| Formula | Functional | Remark | Result |
|---|---|---|---|
| P-3m1 Sb2Te(0001) on R-3m YOF(0001) | r2SCAN+rVV10 | this method failed a lab check: work of separation | work of separation (WoS) 0.24 J/m² |
| film of orthorhombic titanium monosilicide (001) on hexagonal manganese telluride (11-20) | r2SCAN+rVV10 | this method failed a lab check: work of separation | work of separation (WoS) 1.18 J/m² |
| film of orthorhombic platinum silicide (011) on hexagonal Al5C3N(0001) | r2SCAN+rVV10 | this method failed a lab check: work of separation | work of separation (WoS) 1.78 J/m² |
| film of orthorhombic Ru5Si3(110) on cubic germanium(110) | r2SCAN+rVV10 | this method failed a lab check: work of separation | work of separation (WoS) 3.28 J/m² |
| film of cubic radium(110) on cubic nickel disilicide (110) | r2SCAN+rVV10 | - | work of separation (WoS) 1.73 J/m²; shortest interatomic distance across the interface 2.98 Å; contact potential difference Φ(film) − Φ(substrate) -2.36 eV |
| TiAl-terminated Ti3AlN(001)/copper(111) interface | r2SCAN+rVV10 | this method failed its lab check | interfacial cleavage energy 3.21 J/m²; metal–substrate work of adhesion Wa (not exceeding 2σ_metal) 3.21 J/m²; Young's contact angle 43 ° |
| film of rhombohedral RbNdO2(10-14) on cubic cadmium telluride (110) | r2SCAN+rVV10 | - | work of separation (WoS) 0.41 J/m²; shortest interatomic distance across the interface 2.13 Å; interface dipole potential step ΔV -1.64 eV |
| film of tetragonal zinc germanium arsenide (110) on tetragonal copper indium diselenide (110) | r2SCAN+rVV10 | - | interfacial separation energy per unit area 1.32 J/m²; shortest interatomic distance across the interface 2.35 Å; interfacial dipole shift 0.04 eV |
| film of rhombohedral NaScO2(10-14) on orthorhombic ScAlN2(010) [wurtzite (10-10)] | r2SCAN+rVV10 | - | work of separation (WoS) 1.33 J/m²; shortest interatomic distance across the interface 2.16 Å; interface dipole potential step ΔV -0.49 eV |
| film of hexagonal Ta3AlC2(0001) on orthorhombic zirconium disilicide (010) | r2SCAN+rVV10 | - | work of separation (WoS) 5.33 J/m²; shortest interatomic distance across the interface 2.60 Å; contact potential difference Φ(film) − Φ(substrate) -0.36 eV |
| Fm-3m LaS(100) on I4/mmm MoSi2(001) | r2SCAN+rVV10 | - | work of separation (WoS) 1.87 J/m²; shortest interatomic distance across the interface 2.89 Å; contact potential difference Φ(film) − Φ(substrate) -2.53 eV |
| film of orthorhombic Cu3AsS4(010) on hexagonal molybdenum ditelluride (0001) | r2SCAN+rVV10 | - | work of separation (WoS) 0.36 J/m²; shortest interatomic distance across the interface 2.92 Å; interface dipole potential step ΔV 0.51 eV |
| Ia-3 Y2O3(110) on P-62m SrAs(10-10) | r2SCAN+rVV10 | - | work of separation (WoS) 1.24 J/m²; shortest interatomic distance across the interface 2.39 Å; interface dipole potential step ΔV -0.92 eV |
| film of hexagonal silver cobalt oxide (0001) on orthorhombic lead(II) oxide (100) | r2SCAN+rVV10 | - | work of separation (WoS) 0.92 J/m²; shortest interatomic distance across the interface 2.71 Å; interface dipole potential step ΔV 1.52 eV |
| film of tetragonal InPS4(100) on cubic strontium manganite (111) | r2SCAN+rVV10 | - | work of separation (WoS) 1.07 J/m²; shortest interatomic distance across the interface 2.15 Å; interface dipole potential step ΔV 2.96 eV |
| film of orthorhombic GeAsSe(001) on triclinic HZO(001) [baddeleyite (001)] | r2SCAN+rVV10 | - | work of separation (WoS) 0.53 J/m²; shortest interatomic distance across the interface 2.81 Å; interface dipole potential step ΔV -0.81 eV |